First-principles data

With RPBE on r²SCAN geometries, we obtain for Ru on Ni's site in NiAl in Pm-3m (rich limits set by the pure elements or spontaneous vacancies, ignoring other compounds) (remark: not checked against measurements) a solution energy of Ru under Ni-rich conditions, relative to bulk Ru of 0.00 eV and a solution energy of Ru under Al-rich conditions, relative to bulk Ru of -1.04 eV. With HSE06 on r²SCAN geometries, we obtain for one excess Ru atom in hydrogenated a-SiCN at 21 at.% H (total cell charge 0, mean over cells of the lowest-energy site) (remark: not checked against measurements; the glass is a bond-switching model; the guest binds to a flaw of the glass in some cells; the glass settled further in some cells) a dissolution energy with respect to a free Ru atom of -5.59 eV. Calculations on a Ru-for-N substitution (Ru$_\text{N}$) in titanium aluminum nitride Ti$_2$AlN in P6$_3$/mmc with r²SCAN (remark: not checked against measurements) yield a solution energy of Ru relative to bulk Ru and N$_2$ of 8.09 eV. With r²SCAN, we obtain for an Al-for-N substitution (Al$_\text{N}$) in niobium nitride Nb$_4$N$_3$ in I4/mmm (most stable of the symmetry-inequivalent sites) (remark: not checked against measurements) a solution energy of Al relative to bulk Al and N$_2$ of 7.46 eV. With rev-vdW-DF2 on r²SCAN+rVV10 geometries, we obtain for one H2 molecule in amorphous SiO2 (at one cell's lowest site, centred 3.06 Å from the nearest atom of the undisturbed glass, closest contact H to O 2.78 Å) (remark: not checked against measurements; a learned potential made the glass) a gas insertion energy E$_{ins}$ (w.r.t. the free gas, negative for binding) of -0.14 eV. With r²SCAN+rVV10 on rescaled r²SCAN geometries, we obtain for a C interstitial defect (C$_\text{i}$) in titanium disilicide in Fddd (preferred site, C with 4 Si nearest neighbors, CH$_4$ as C source and H$_2$ as by-product) (remark: not checked against measurements) a solution energy without ZPE correction of 3.20 eV and a solution energy including r2SCAN zero-point energy of 2.62 eV. With RPBE on rescaled r²SCAN geometries, we obtain for a N interstitial defect (N$_\text{i}$) in tantalum(IV) carbide in Fm-3m (ground-state configuration, N adjacent to 1 C, N$_2$ gas as the N reservoir) (remark: not checked against measurements) a solution energy without ZPE correction of 4.27 eV and a solution energy including r2SCAN zero-point energy of 4.34 eV. With r²SCAN, we obtain for Ru on V's site in VN in P-6m2 (rich limits set by the pure elements or spontaneous vacancies, ignoring other compounds) (remark: not checked against measurements) a solution energy of Ru under V-rich conditions, relative to bulk Ru of 3.67 eV and a solution energy of Ru under N-rich conditions, relative to bulk Ru of 0.96 eV. Calculations on an extra Al atom in amorphous SiO2 with one OH group to six Si (charge +3, Fermi level at mid-gap, mean over cells' lowest sites) with DD-PBE0 on r²SCAN geometries (remark: not checked against measurements; the glass is a bond-switching model; the glass settled further in some cells) yield a dissolution energy with respect to a free Al atom of -2.20 eV. Calculations on one H2O molecule in amorphous AlN (at one cell's lowest site, centred 1.77 Å from the nearest atom of the undisturbed glass, closest contact H to N 1.47 Å) with r²SCAN+rVV10 (remark: not checked against measurements; a learned potential made the glass; bonds of the glass change; for the intact gas, which may also react with the glass) yield a gas insertion energy E$_{ins}$ (w.r.t. the free gas, negative for binding) of 1.61 eV and a ZPE correction to the solution energy of 0.10 eV. Calculations on Sb_i in a-SiN:H ([H] = 20 at.%) (charge q = +2, E$_F$ − E$_{VBM}$ = E$_g$/2, mean of the per-cell minimum-energy sites) with HSE06 on r²SCAN geometries (remark: not checked against measurements; the glass is a bond-switching model; the guest binds to a flaw of the glass in some cells) yield a dissolution energy with respect to a free Sb atom of 1.23 eV. Calculations on one Xe atom in amorphous hydrogenated silicon nitride (SiN:H) with 20 atomic percent hydrogen (simulation cell Si$_{44}$N$_{62}$H$_{26}$) (most stable location in one simulation box, center-to-nearest-atom distance in undisturbed glass: 3.12 Å, shortest contact: Xe···H 3.12 Å) with PBE0-D3(BJ) on r²SCAN+rVV10 geometries (remark: not checked against measurements; the glass is a bond-switching model) yield a gas insertion energy E$_{ins}$ (w.r.t. the free gas, negative for binding) of -0.58 eV. With RPBE on r²SCAN geometries, we obtain for a Ta-for-Si substitution (Ta$_\text{Si}$) in cobalt disilicide in Fm-3m (remark: not checked against measurements) a Ta impurity formation energy, referenced to bulk Ta and bulk Si of 0.47 eV. With PBEsol on rescaled r²SCAN geometries, we obtain for F trapped at a vacancy of Al in Ni3Al in Pm-3m (F next to 1 Al and 2 Ni, one Ni atom moved from its own site to a site of Al, including the vacancy's formation, F taken from F2 gas, removed Al referred to the pure element) (remark: not checked against measurements; run without spin, though r2SCAN would give the crystal moments) a solution energy without ZPE correction of 2.32 eV and a solution energy including r2SCAN zero-point energy of 2.32 eV. Calculations on one Kr atom in fluorosilicate glass (SiOF) with 7 atomic percent fluorine (model composition Si$_{36}$F$_8$O$_{68}$) (most stable location in one simulation box, center-to-nearest-atom distance in undisturbed glass: 3.35 Å, shortest contact: Kr···F 3.39 Å) with r²SCAN on r²SCAN+rVV10 geometries (remark: not checked against measurements; the glass is a bond-switching model) yield a gas insertion energy E$_{ins}$ (w.r.t. the free gas, negative for binding) of -0.09 eV. Calculations on Ba_i in a-SiN:H ([H] = 20 at.%) (total cell charge 0, mean over cells of the lowest-energy site) with HSE06 on r²SCAN geometries (remark: not checked against measurements; the glass is a bond-switching model) yield a dissolution energy with respect to a free Ba atom of -3.75 eV.